First-principles data

## calcium oxalate (space group Pmna, #53)
r2SCAN results
C$_{11}$: 95.5 GPa
C$_{12}$: 17.3 GPa
C$_{13}$: 23.5 GPa
C$_{22}$: 98.4 GPa
C$_{23}$: 42.4 GPa
C$_{33}$: 112 GPa

## AgMn$_{2}$InTe$_{4}$ (space group I$\bar{4}$2m, #121)
r2SCAN+rVV10 results
C$_{11}$: 54.1 GPa
C$_{12}$: 38.1 GPa
C$_{13}$: 38.0 GPa
C$_{33}$: 52.3 GPa
C$_{44}$: 17.2 GPa
C$_{66}$: 17.2 GPa

## MgGa$_{5}$O$_{8}$ (space group F$\bar{4}$3m, #216)
r2SCAN results
C$_{11}$: 249 GPa
C$_{12}$: 149 GPa
C$_{44}$: 84.7 GPa

## Y$_{4}$Pt$_{3}$Zn (space group Pmm2, #25)
r2SCAN results
C$_{11}$: 118 GPa
C$_{12}$: 79.8 GPa
C$_{13}$: 71.9 GPa
C$_{22}$: 134 GPa
C$_{23}$: 87.1 GPa
C$_{33}$: 142 GPa

## Mg$_{4}$Rh$_{2}$SnGe (space group P$\bar{6}$m2, #187)
r2SCAN results
C$_{11}$: 191 GPa
C$_{12}$: 102 GPa
C$_{13}$: 41.8 GPa
C$_{33}$: 124 GPa
C$_{44}$: 47.2 GPa

## La$_{2}$Au$_{2}$Al (space group C2/m, #12)
r2SCAN results
C$_{46}$: 8.5 GPa

## LaMg$_{4}$Ir (space group Pmma, #51)
r2SCAN results
C$_{44}$: 32.1 GPa
C$_{55}$: 32.5 GPa
C$_{66}$: 46.8 GPa

## ZrSe (space group P6$_{3}$/mmc, #194)
r2SCAN results
C$_{11}$: 170 GPa
C$_{12}$: 97.2 GPa
C$_{13}$: 86.5 GPa
C$_{33}$: 252 GPa
C$_{44}$: 133 GPa